Compound; Symmetry; System; Functional; Result
HfCo2; No. 227; pressurized to 6 GPa; r2SCAN meta-GGA; lowest optical phonon at the zone centre (negative if imaginary) 121.5 cm⁻¹
PbTiO2S; No. 123; pressurized to 2.5 GPa; DFT (PBEsol); "lattice constant a 3.909 Å; lattice constant c 4.846 Å; density 7.155 g/cm³; mean distance to the nearest neighbour 2.210 Å; shortest distance from S to its first shell of neighbours 2.423 Å; longest distance from S to its first shell of neighbours 2.423 Å"